HSE06 hybrid DFT predicts that NpPSe (P4/nmm) has a magnetic moment of 1.1 μB per atom.
r2SCAN meta-GGA gives NiAg2CuO4 (P2/m) (biaxial ε∥ = +0.5%, (001) plane) a magnetic moment of 0.3 μB per atom.
HSE06 hybrid DFT gives Pb2NiF6 (P-3m1) a magnetic moment of 0.2 μB per atom.
DFT (PBEsol) predicts that YMnSb2 (P4/nmm) has a magnetic moment of 0.0 μB per atom.
r2SCAN meta-GGA predicts that BeFe2Si (Fm-3m) has a magnetic moment of 0.3 μB per atom.
DFT (PBEsol) gives Ti2WPt3 (P3m1) (at a pressure of 3 GPa) a magnetic moment of 0.1 μB per atom.
DFT (PBEsol) gives Ni6ZnSn (P-6m2) a magnetic moment of 0.1 μB per atom.
r2SCAN-L predicts that Fe5Ir (Cmmm) (at a pressure of 7.5 GPa) has a magnetic moment of 2.2 μB per atom.
DFT-LDA predicts that LaCrH6 (R-3m) has a magnetic moment of 0.0 μB per atom.
HSEsol predicts that C10H14N4NiO10 (P-1) (at a pressure of 2 GPa) has a magnetic moment of 0.1 μB per atom.
r2SCAN meta-GGA predicts that L21 TaCo2Al has a magnetic moment of 0.5 μB per atom. In experiments on it, the saturation moment per atom is 0.375 μB (L2_1).
r2SCAN meta-GGA predicts that WFeRu6 (P4/mmm) (remark: not the ground state) has a magnetic moment of 0.0 μB per atom.
rMS-RPBEl predicts that FePt2Ni (P4/mmm) (+1.5% biaxial strain in the (001) plane) has a magnetic moment of 1.3 μB per atom.
SOGGA11 predicts that CdCr2VO6 (R3) (R3-ordered, unlike-pair fraction 12%) has a magnetic moment of 0.7 μB per atom.
HSE06 hybrid DFT gives B20-type manganese monogermanide a magnetic moment of 1.4 μB per atom. In experiments on it, the saturation moment per atom is 0.95 μB (B20, in a saturating field, 5 K, approximate; field-induced technical saturation above about 13 T, helimagnet, magnetization curves).
DFT (PBEsol) predicts that Ni4Cu3 (I4/mmm) has a magnetic moment of 0.2 μB per atom.
AM05 predicts that Pt3Ni (P4/mmm) (+1.6% uniaxial deformation along [001], cell otherwise fixed) has a magnetic moment of 0.4 μB per atom.
r2SCAN meta-GGA gives TiAg3 (I4/mmm) a magnetic moment of 0.3 μB per atom.
HSE06 hybrid DFT gives CrPt12Zn3 (P4/mmm) a magnetic moment of 0.2 μB per atom.
HSE06 hybrid DFT predicts that Mn3Co2PtNi2 (Fmmm) (remark: doubtful: the cell isn't fully relaxed) has a magnetic moment of 2.2 μB per atom.
DFT (PBEsol) gives Be5Fe (F-43m) (alternating spin-up and spin-down (111) planes) a magnetic moment of 0.0 μB per atom.
DFT (PBEsol) gives HfTaNb2Ni4Si8 (I4mm) (spins alternating (110) planes) a magnetic moment of 0.0 μB per atom.
TPSS gives MoCo2Pt (I4/mmm) (at a pressure of 7.5 GPa) a magnetic moment of 0.0 μB per atom.
r2SCAN meta-GGA predicts that PdCoPt2 (P4/mmm) has a magnetic moment of 0.9 μB per atom.